At the HSE12s+SOC level, trigonal AlCo2Ge2 [P-3m1, #164] shows a V/N of 13 Å3/atom.

At the DFT-r2SCAN level, tetragonal KLiRbTe4V [I-4, #82] shows a calculated density of 3.786 g/cm^3, a mean nearest-neighbour (NN) spacing of 2.824 Å, an a-axis length of 8.338 Å, a unit-cell parameter c of 8.742 Å and an average Rb-site bond length (4 nearest neighbors) of 3.597 Å.